At the DFT-r2SCAN level, an O vacancy with added N near the interface of orthorhombic Hf0.5Zr0.5O2(100) on amorphous SiO2 (0.3 Å into the orthorhombic Hf0.5Zr0.5O2 from interface 1) (remark: one site in one model; a metastable level in HSE06; includes a wider rearrangement of the stack; the same calculation in HSE06 missed its lab check) shows a CTL (+3/+2) relative to the o-Hf0.5Zr0.5O2 VBM of 1.55 eV, a CTL (+2/+1) relative to the o-Hf0.5Zr0.5O2 VBM of 1.34 eV and a CTL (+1/0) relative to the o-Hf0.5Zr0.5O2 VBM of 1.26 eV.